Simulation summary

Formula  Space group  Case  Method  Remark  Surface energy σ [J/m2]
CaPtP(11-20) slab  P63/mmc, no. 194  thickness t = 8.0 Å  rev-vdW-DF2  doubtful: it includes the strain energy of another functional's geometry  1.4
AlBiS2  R-3m  (11-20) surface, 7.0 Å film  PET-OMAD-S (machine-learned potential)  -  0.4
SrGa5(11-20) slab  P6/mmm, no. 191  thickness t = 11.4 Å  r2SCAN  -  0.7
Ti2VCN2(001) slab  I4/mmm, no. 139  thickness t = 12.7 Å  HSE06  doubtful: it includes the strain energy of another functional's geometry  1.0